PbRuP2 (R3m)
functional: revTPSS
remark: doubtful: it includes the strain energy of another functional's geometry
formation energy: 0.25 eV per atom